revPBE predicts that VMnP(100) surface in #129 (slab thickness = 3.5 Å) (remark: doubtful) has a vacuum work function of 3.95 eV.

LDA gives TiSi (titanium monosilicide) in #65 a near-Fermi-level density of states (DOS, window half-width ≈ 0.4 eV) of 0.591 states/eV per atom.